formula  symmetry  case  functional  result
monoclinic AlO<sub>9</sub>V<sub>3</sub>  C2/c  -  DD-r2SCANH  DD-r²SCANH E<sub>g</sub>(min. direct) − E<sub>g</sub>(fundamental) 0.00 eV
tetragonal CoFe<sub>4</sub>  I4/m  -  DFT-r2SCAN  atomic volume 11.5 Å³/atom
CuZn2GaTe4  I-4  -  r2SCAN+rVV10  atomic volume 27.5 Å³/atom
trigonal GeO<sub>4</sub>Si  P3<sub>1</sub>21  Zn<sub>i</sub> defect  r2SCAN, against HSE06's band edges  depth of the donor charge transition level from the CBM 2.44 eV; energy separation between the deepest defect level and the nearest band edge 2.44 eV